First-principles data

[r2SCAN meta-GGA] orthorhombic ordered SnCdSTe0.75Se0.25 [Fmm2] (remark: doubtful: the cell and its end members may not have kept one structure): ΔH_mix relative to SnCdSSe (Pmmn) and SnCdSTe (Pmmn) = 0.029 meV/atom